Simulation summary

Q: What does r²SCAN give for orthorhombic Lu3Al7 in Cmmm?
A: The V/N is 19.3 Å³/atom.

Q: What does LAK give for orthorhombic Yb3Ag2HgGe3 in Amm2?
A: The average DOS within approximately ±0.4 eV of the Fermi level is 0.480 states/eV per atom.

Task: estimate the TPSS result for cubic TiAuF6 in Fm-3m.
Answer: average DOS within approximately ±0.2 eV of the Fermi level 0.674 states/eV per atom

Q: What does HSE give for tetragonal Rb3TcO4 in I-42m (uniaxial strain ε = -2% along [100])?
A: The c is 8.590 Å, the theoretical density is 4.012 g/cm3, the avg. NN distance rNN is 2.172 Å, the minimum first-shell coordination distance d_min of Rb is 2.769 Å, the distance from Rb to its farthest first-shell neighbor is 2.862 Å and the mean transverse strain ε_trans is 0.981 %.